{"formula": "Ca3 S1 Se2", "sg": "P-6m2", "xc": "PBE", "harmonic mean of the directional hole effective masses [m_0]": 0.609, "G_VRH [GPa]": 30.05, "Young's modulus (Voigt–Reuss–Hill average) [GPa]": 74.98, "elastic modulus C11 [GPa]": 88.73, "elastic modulus C12 [GPa]": 30.51}
{"formula": "In2SeS", "sg": "Pm", "case": "sheet, 1 layer", "xc": "r2SCAN+D3(BJ)", "remark": "doubtful", "harmonic mean of the directional hole effective masses [m_0]": 4.044}
{"formula": "Mg3 S3 Se1 Zn1", "sg": "Pmm2", "xc": "TASK", "remark": "doubtful", "harmonic mean of the directional hole effective masses [m_0]": 0.790}
{"formula": "K1 Na1 O6 Sb2", "sg": "R3", "xc": "PBE", "remark": "doubtful", "harmonic mean of the directional hole effective masses [m_0]": 4.512}
{"formula": "Bi3 Ge4 Sb1 Te10", "sg": "Pm", "xc": "r²SCAN", "remark": "doubtful: the gap is so narrow that the bands may be inverted", "harmonic mean of the directional hole effective masses [m_0]": 0.203}
{"formula": "SnSSe", "sg": "C2/m", "case": "sheet, 2 layers", "xc": "PBE+D3(BJ)", "harmonic mean of the directional hole effective masses [m_0]": 0.398}
{"formula": "Pd1 Pt3 S4 Se4", "sg": "P-1", "xc": "PBEsol", "harmonic mean of the directional hole effective masses [m_0]": 0.690, "formation energy referenced to the P21/c phases of PdSeS and PtSeS [meV atom⁻¹]": 1.635}
{"formula": "Ag1 Br1 Cl5 Cs2 In1", "sg": "I4mm", "xc": "PBEsol", "remark": "doubtful", "harmonic mean of the directional hole effective masses [m_0]": 0.553}
{"formula": "Ca1 N4 Sr3 Zn2", "sg": "Amm2", "xc": "PBEsol", "remark": "doubtful", "harmonic mean of the directional hole effective masses [m_0]": 0.764}
{"formula": "Ag5 P1 S4", "sg": "Cmc21", "xc": "LDA", "harmonic mean of the directional hole effective masses [m_0]": 0.694}
{"formula": "As1 Cl1 F5 K1 Rb2", "sg": "I4mm", "xc": "PBEsol", "harmonic mean of the directional hole effective masses [m_0]": 3.171}
{"formula": "Hf1 S2 Se4 Sn2", "sg": "Cm", "xc": "PBE+D3(BJ)", "remark": "doubtful", "harmonic mean of the directional hole effective masses [m_0]": 0.860}
{"formula": "Al1 Ga1 In2 O6", "sg": "R-3", "xc": "PBE", "harmonic mean of the directional hole effective masses [m_0]": 1.441}
{"formula": "Cs3Rb3Cl3IBr2", "sg": "Cmm2", "xc": "PBEsol", "remark": "doubtful", "harmonic mean of the directional hole effective masses [m_0]": 1.379}
{"formula": "C1 Ge1 O6 Si1", "sg": "P2", "xc": "PBE", "remark": "doubtful", "harmonic mean of the directional hole effective masses [m_0]": 1.738}
{"formula": "Mo1 S1 Se1 Te2 W1", "sg": "Pmn21", "xc": "PBE+D3(BJ)", "harmonic mean of the directional hole effective masses [m_0]": 1.116, "formation energy referenced to the Pmn21 phases of WMoSSe3 and WMoSTe3 [meV atom⁻¹]": -17.08}